Computed values

Q: What does r2SCAN give for La2IrSn (P21/m)?
A: The reflectance dip wavelength is 520 nm and the reflectance at the dip is 39 %.

Task: estimate the r2SCAN result for rhombohedral AlRu4ScZr2 (R-3m, #166).
Answer: reflectance dip wavelength 680 nm and reflectance at the dip 42 %

Task: estimate the r2SCAN result for cubic PdPtScSn (F-43m, #216).
Answer: reflectance dip wavelength 460 nm and reflectance at the dip 33 %

Q: What does r2SCAN+rVV10 give for rhombohedral GaNiTe (R-3m, #166)?
A: The reflectance dip wavelength is 540 nm and the reflectance at the dip is 41 %.

Q: What does r2SCAN give for tetragonal AuBaZn3 (I4mm, #107)?
A: The reflectance dip wavelength is 420 nm and the reflectance at the dip is 53 %.

Q: What does r2SCAN give for tetragonal Eu2OSc2Sn2 (I4/mmm, #139)?
A: The reflectance dip wavelength is 390 nm and the reflectance at the dip is 33 %.

Task: estimate the r2SCAN+rVV10 result for orthorhombic NdSeTe2 (Cmcm, #63).
Answer: reflectance dip wavelength 410 nm and reflectance at the dip 24 %

Task: estimate the r2SCAN result for YPt6Zn (P4/mmm).
Answer: reflectance dip wavelength 630 nm and reflectance at the dip 51 %